Task: estimate the LDA result for AlI3O9 (P63).
Answer: formation energy -0.89 eV per atom

Task: estimate the rev-vdW-DF2 result for ReSSe (#164).
Answer: formation energy -0.25 eV per atom

Task: estimate the PBEsol result for Hf2ZrCN2 (#107).
Answer: formation energy -1.70 eV per atom

In experiments on SiC (P63mc), the formation enthalpy is -65.2 kJ/mol (6H, 298 K).
Task: estimate the PBE result for 6H-SiC (#186) (remark: doubtful: it includes the strain energy of another functional's geometry).
Answer: formation energy -0.27 eV per atom

Task: estimate the WC result for Hf6CN5 (P-3m1).
Answer: formation energy -2.01 eV per atom

Q: What does PET-MAD-S 1.6+D3(BJ) (machine-learned potential) give for HfSi4C5 (I-4m2)?
A: The formation energy is -0.25 eV per atom.

Task: estimate the PBE result for V9Ru2Ni2Ge (I4/mcm).
Answer: formation energy -0.20 eV per atom

Q: What does PET-OMat-S (machine-learned potential) give for Mg2YB6 (#65)?
A: The formation energy is -0.26 eV per atom.